DFT results

Cd2MgSe3 (Imm2) | PET-OMat-S (machine-learned potential) | lowest optical phonon at the zone centre (negative if imaginary) 44.14 cm⁻¹ | mean lattice thermal conductivity at 300 K 5.757 W/(m K) | mean lattice thermal conductivity at 300 K with a single isotope of each element 5.884 W/(m K)